In-Ga-Zn oxide (amorphous, 2:3:1 metal atomic ratio), O atom (neighbours Ga at 1.83 Å (which has 4 O), Ga at 1.92 Å (5 O), In at 2.40 Å (6 O)), defect-free, quenched sample 4, 1 eV broadening, energy scale calibrated to ZnO's measured peak
functional: LAK with a full core hole on r²SCAN geometries
remark: such values missed their lab check; a learned potential made the glass
O K-edge absorption threshold (taken at a cross-section of 0.25 Mb): 532.05 eV
centroid energy of the O K-edge absorption spectrum between 528 and 548 eV: 538.55 eV
energy position of peak 1 of 4 in the O K-edge X-ray absorption near-edge structure: 534.0 eV
E$_{peak}$ (O K-edge XAS, 2nd of 4 peaks): 536.6 eV
O K-edge XAS peak energy E$_{peak}$ (3rd of 4): 540.6 eV
energy of the 4th of 4 peaks in the oxygen K-edge X-ray absorption spectrum: 545.8 eV

amorphous oxide of In and Zn in the atomic ratio 1:5, O atom (of those within 4 Å) whose 1s level changes most at an O vacancy (charge 0)
functional: LAK with a full core hole on r²SCAN geometries
remark: such values missed their lab check; a learned potential made the glass; some sites may ionize in a larger cell; some sites include a lasting rearrangement of the glass
O K-edge XAS onset energy averaged over 24 sites (at a cross section of 0.25 Mb, broadened by 1 eV, aligned to the experimental ZnO peak): 531.49 eV
lowest site-resolved O K-edge NEXAFS onset (24 sites, threshold of 0.25 Mb, spectra broadened by 1 eV and calibrated to the experimental peak of ZnO): 530.36 eV
onset energy E$_{onset}$ of the O K absorption edge at 0.25 Mb (largest of 24 site values, 1 eV broadening, calibrated against the measured ZnO peak): 532.08 eV
1σ width of the distribution of O K-edge absorption onset energies over 24 sites: 0.45 eV
O K-edge absorption onset averaged over the 9 sites bonded to 1 In and 3 Zn (0.25 Mb threshold, 1 eV broadening, calibrated to the measured ZnO peak): 531.46 eV
O K-edge XAS onset energy averaged over the 8 sites coordinated by 4 Zn (at a cross section of 0.25 Mb, broadened by 1 eV, aligned to the experimental ZnO peak): 531.68 eV

amorphous In-Zn oxide (In:Zn = 1:2), O atom (neighbours Zn at 1.93 Å (which has 4 O), Zn at 1.98 Å (4 O), Zn at 2.05 Å (4 O), In at 2.23 Å (6 O)), defect-free, quenched sample 4, 1 eV broadening, energy scale calibrated to ZnO's measured peak
functional: LAK with a full core hole on r²SCAN geometries
remark: such values missed their lab check; a learned potential made the glass
O K-edge absorption threshold (taken at a cross-section of 0.25 Mb): 531.96 eV
centroid energy of the O K-edge absorption spectrum between 528 and 548 eV: 538.41 eV
energy position of peak 1 of 2 in the O K-edge X-ray absorption near-edge structure: 534.9 eV
E$_{peak}$ (O K-edge XAS, 2nd of 2 peaks): 545.3 eV

amorphous oxide of In and Zn in the atomic ratio 2:1, O atom (of a hydroxyl; neighbours In at 2.19 Å (which has 6 O), In at 2.23 Å (5 O), In at 2.23 Å (5 O); H at 0.986 Å; 0.99 Å from the defect) at interstitial H (charge +1; as a hydroxyl; nearest metals Zn at 2.3 Å, In at 2.6 Å, In at 2.7 Å, In at 2.7 Å and In at 2.8 Å), 1 eV broadening, energy scale calibrated to ZnO's measured peak
functional: r²SCAN with a full core hole
remark: such values missed their lab check; a learned potential made the glass; the structure isn't a minimum in HSE06
O K-edge absorption threshold (taken at a cross-section of 0.25 Mb): 533.43 eV
centroid energy of the O K-edge absorption spectrum between 528 and 548 eV: 539.64 eV
energy position of peak 1 of 4 in the O K-edge X-ray absorption near-edge structure: 535.0 eV
E$_{peak}$ (O K-edge XAS, 2nd of 4 peaks): 537.1 eV
O K-edge XAS peak energy E$_{peak}$ (3rd of 4): 539.4 eV
energy of the 4th of 4 peaks in the oxygen K-edge X-ray absorption spectrum: 547.1 eV

amorphous oxide of Ga and Zn in the atomic ratio 1:2, O atom (neighbours Ga at 1.85 Å (which has 4 O), Ga at 1.92 Å (4 O), Zn at 1.96 Å (4 O); 2.76 Å from the defect) at an O vacancy (charge 0; the missing O was bonded to 2 Ga and 1 Zn; nearest metals Zn at 1.5 Å, Ga at 1.9 Å, Ga at 2.4 Å, Zn at 3.2 Å and Zn at 3.4 Å), 1 eV broadening, energy scale calibrated to ZnO's measured peak
functional: r²SCAN with half a core hole
remark: such values missed their lab check; a learned potential made the glass
O K-edge absorption threshold (taken at a cross-section of 0.25 Mb): 532.31 eV
centroid energy of the O K-edge absorption spectrum between 528 and 548 eV: 538.96 eV
energy position of peak 1 of 3 in the O K-edge X-ray absorption near-edge structure: 534.5 eV
E$_{peak}$ (O K-edge XAS, 2nd of 3 peaks): 538.5 eV
O K-edge XAS peak energy E$_{peak}$ (3rd of 3): 541.8 eV

In-Ga-Zn oxide (amorphous, 1:4:1 metal atomic ratio), O atom (neighbours Ga at 1.83 Å (which has 4 O), Ga at 1.87 Å (5 O), Ga at 1.97 Å (6 O)), defect-free, quenched sample 2, 1 eV broadening, energy scale calibrated to ZnO's measured peak
functional: r²SCAN with half a core hole
remark: such values missed their lab check; a learned potential made the glass
O K-edge absorption threshold (taken at a cross-section of 0.25 Mb): 532.99 eV
centroid energy of the O K-edge absorption spectrum between 528 and 548 eV: 539.45 eV
energy position of peak 1 of 3 in the O K-edge X-ray absorption near-edge structure: 534.6 eV
E$_{peak}$ (O K-edge XAS, 2nd of 3 peaks): 540.5 eV
O K-edge XAS peak energy E$_{peak}$ (3rd of 3): 544.0 eV

amorphous InGaZnO$_4$ cooled from the melt at 3 K/ps, O atom (of a hydroxyl; neighbours Zn at 2.05 Å (which has 5 O), Zn at 2.08 Å (5 O), In at 2.34 Å (5 O); H at 0.973 Å; 0.97 Å from the defect) at interstitial H (charge +1; as a hydroxyl; nearest metals Zn at 2.5 Å, Zn at 2.6 Å, In at 2.7 Å, Zn at 2.9 Å and Zn at 3.0 Å), 1 eV broadening, energy scale calibrated to ZnO's measured peak
functional: r²SCAN with half a core hole
remark: such values missed their lab check; a learned potential made the glass
O K-edge absorption threshold (taken at a cross-section of 0.25 Mb): 533.44 eV
centroid energy of the O K-edge absorption spectrum between 528 and 548 eV: 539.88 eV
energy position of peak 1 of 2 in the O K-edge X-ray absorption near-edge structure: 537.2 eV
E$_{peak}$ (O K-edge XAS, 2nd of 2 peaks): 544.0 eV

amorphous oxide of In and Ga in the atomic ratio 1:1, O atom (neighbours Ga at 1.84 Å (which has 4 O), In at 2.08 Å (5 O), In at 2.14 Å (5 O); 3.66 Å from the defect) at an O vacancy (charge +2; the missing O was bonded to 1 In and 2 Ga; nearest metals Ga at 1.7 Å, Ga at 1.8 Å, In at 2.1 Å, Ga at 2.9 Å and Ga at 3.2 Å), 1 eV broadening, energy scale calibrated to ZnO's measured peak
functional: LAK with a full core hole on r²SCAN geometries
remark: such values missed their lab check; a learned potential made the glass; includes a lasting rearrangement of the glass
O K-edge absorption threshold (taken at a cross-section of 0.25 Mb): 531.97 eV
centroid energy of the O K-edge absorption spectrum between 528 and 548 eV: 538.40 eV
position of the only O K-edge absorption peak: 533.5 eV

amorphous oxide of In and Zn in the atomic ratio 5:1, O atom (neighbours In at 2.11 Å (which has 5 O), In at 2.16 Å (6 O), In at 2.31 Å (6 O), In at 2.36 Å (6 O)), defect-free, quenched sample 3, 1 eV broadening, energy scale calibrated to ZnO's measured peak
functional: LAK with a full core hole on r²SCAN geometries
remark: such values missed their lab check; a learned potential made the glass
O K-edge absorption threshold (taken at a cross-section of 0.25 Mb): 531.36 eV
centroid energy of the O K-edge absorption spectrum between 528 and 548 eV: 538.04 eV
energy position of peak 1 of 3 in the O K-edge X-ray absorption near-edge structure: 533.8 eV
E$_{peak}$ (O K-edge XAS, 2nd of 3 peaks): 538.2 eV
O K-edge XAS peak energy E$_{peak}$ (3rd of 3): 543.9 eV

amorphous In-Ga-Zn oxide (In:Ga:Zn = 3:2:1), O atom (neighbours Ga at 1.85 Å (which has 4 O), Ga at 1.88 Å (4 O), In at 2.20 Å (5 O)), defect-free, quenched sample 6, 1 eV broadening, energy scale calibrated to ZnO's measured peak
functional: r²SCAN with a full core hole
remark: such values missed their lab check; a learned potential made the glass
O K-edge absorption threshold (taken at a cross-section of 0.25 Mb): 532.35 eV
centroid energy of the O K-edge absorption spectrum between 528 and 548 eV: 538.57 eV
energy position of peak 1 of 2 in the O K-edge X-ray absorption near-edge structure: 535.2 eV
E$_{peak}$ (O K-edge XAS, 2nd of 2 peaks): 545.2 eV

In-Ga-Zn oxide (amorphous, 4:2:3 metal atomic ratio), O atom (of a hydroxyl; neighbours Zn at 2.10 Å (which has 4 O), In at 2.16 Å (6 O), In at 2.25 Å (6 O); H at 0.989 Å; 0.99 Å from the defect) at interstitial H (charge +1; as a hydroxyl; nearest metals Zn at 2.4 Å, Zn at 2.5 Å, Ga at 2.6 Å, In at 2.7 Å and In at 2.8 Å), 1 eV broadening, energy scale calibrated to ZnO's measured peak
functional: r²SCAN with a full core hole
remark: such values missed their lab check; a learned potential made the glass
O K-edge absorption threshold (taken at a cross-section of 0.25 Mb): 533.47 eV
centroid energy of the O K-edge absorption spectrum between 528 and 548 eV: 539.43 eV
position of the only O K-edge absorption peak: 538.5 eV

In-Ga-Zn oxide (amorphous, 2:1:3 metal atomic ratio), O atom (neighbours In at 2.16 Å (which has 6 O), In at 2.17 Å (6 O), In at 2.19 Å (5 O), In at 2.20 Å (5 O); 2.98 Å from the defect) at an O vacancy (charge +2; the missing O was bonded to 2 In and 2 Zn; nearest metals In at 2.3 Å, In at 2.6 Å, Zn at 2.7 Å, Zn at 3.0 Å and Zn at 3.1 Å), 1 eV broadening, energy scale calibrated to ZnO's measured peak
functional: r²SCAN with half a core hole
remark: such values missed their lab check; a learned potential made the glass
O K-edge absorption threshold (taken at a cross-section of 0.25 Mb): 531.38 eV
centroid energy of the O K-edge absorption spectrum between 528 and 548 eV: 538.16 eV
energy position of peak 1 of 3 in the O K-edge X-ray absorption near-edge structure: 533.2 eV
E$_{peak}$ (O K-edge XAS, 2nd of 3 peaks): 537.9 eV
O K-edge XAS peak energy E$_{peak}$ (3rd of 3): 540.4 eV

amorphous In-Ga oxide (In:Ga = 2:1), O atom (of those within 4 Å) whose 1s level changes most at an O vacancy (charge +2)
functional: r²SCAN with half a core hole
remark: such values missed their lab check; a learned potential made the glass; some sites aren't minima in HSE06; some sites include a lasting rearrangement of the glass
O K-edge XAS onset energy averaged over the 5 sites coordinated by 3 In (at a cross section of 0.25 Mb, broadened by 1 eV, aligned to the experimental ZnO peak): 531.10 eV
O K-edge absorption onset averaged over the 6 sites bonded to 3 In and 1 Ga (0.25 Mb threshold, 1 eV broadening, calibrated to the measured ZnO peak): 531.48 eV
O K-edge absorption onset averaged over the 4 sites bonded to 1 In and 2 Ga (0.25 Mb threshold, 1 eV broadening, calibrated to the measured ZnO peak): 532.42 eV
O K-edge XAS centroid (528–548 eV, 1 eV broadening, calibrated to the measured ZnO peak, averaged over 35 sites): 538.67 eV
centre of gravity of the oxygen K-edge X-ray absorption from 528 to 548 eV, with 1 eV broadening and the energy scale set by the measured ZnO peak, smallest of 35 site values: 537.95 eV
O K-edge absorption centroid (528–548 eV, 1 eV broadening, calibrated to the measured ZnO peak, maximum over 35 sites): 539.35 eV

amorphous oxide of Ga and Zn in the atomic ratio 2:1, O atom (neighbours Ga at 1.82 Å (which has 5 O), Zn at 1.90 Å (4 O), Zn at 1.94 Å (4 O)), defect-free, quenched sample 3, 1 eV broadening, energy scale calibrated to ZnO's measured peak
functional: LAK with a full core hole on r²SCAN geometries
remark: such values missed their lab check; a learned potential made the glass
O K-edge absorption threshold (taken at a cross-section of 0.25 Mb): 532.20 eV
centroid energy of the O K-edge absorption spectrum between 528 and 548 eV: 538.61 eV
energy position of peak 1 of 3 in the O K-edge X-ray absorption near-edge structure: 535.2 eV
E$_{peak}$ (O K-edge XAS, 2nd of 3 peaks): 538.5 eV
O K-edge XAS peak energy E$_{peak}$ (3rd of 3): 542.1 eV

In-Ga-Zn oxide (amorphous, 4:1:1 metal atomic ratio), O atom (of a hydroxyl; neighbours Ga at 1.92 Å (which has 5 O), In at 2.08 Å (5 O); H at 0.980 Å; 0.98 Å from the defect) at interstitial H (charge +1; as a hydroxyl; nearest metals Zn at 2.3 Å, Ga at 2.5 Å, In at 2.6 Å, In at 3.4 Å and In at 3.4 Å), 1 eV broadening, energy scale calibrated to ZnO's measured peak
functional: r²SCAN with half a core hole
remark: such values missed their lab check; a learned potential made the glass; includes a lasting rearrangement of the glass
O K-edge absorption threshold (taken at a cross-section of 0.25 Mb): 533.37 eV
centroid energy of the O K-edge absorption spectrum between 528 and 548 eV: 540.12 eV
energy position of peak 1 of 2 in the O K-edge X-ray absorption near-edge structure: 536.0 eV
E$_{peak}$ (O K-edge XAS, 2nd of 2 peaks): 538.9 eV

amorphous In-Ga-Zn oxide (In:Ga:Zn = 1:1:2), O atom (neighbours Ga at 1.88 Å (which has 4 O), Zn at 2.06 Å (4 O), In at 2.15 Å (6 O), In at 2.44 Å (6 O)), defect-free, quenched sample 5, 1 eV broadening, energy scale calibrated to ZnO's measured peak
functional: r²SCAN with a full core hole
remark: such values missed their lab check; a learned potential made the glass
O K-edge absorption threshold (taken at a cross-section of 0.25 Mb): 532.22 eV
centroid energy of the O K-edge absorption spectrum between 528 and 548 eV: 538.18 eV
energy position of peak 1 of 2 in the O K-edge X-ray absorption near-edge structure: 534.1 eV
E$_{peak}$ (O K-edge XAS, 2nd of 2 peaks): 537.1 eV